Computed values

Calculations on TaRh2Ni (P4/mmm) with DFT-PBEsol yield a bulk elastic modulus of 274 GPa.
With PET-OMat-S (machine-learned potential), we obtain for InGaAl4P2Sb4 (Cm) a volume of 28 A^3/atom.
Calculations on AlB2-type ScB2 with DFT (r2SCAN) (remark: without LO-TO splitting) yield a highest-frequency Γ mode without LO–TO splitting of 761 1/cm.
Calculations on ZrPt2SSe5 (Cm) with TM yield a reciprocal of the direction-averaged inverse hole effective mass of 0.597 m₀.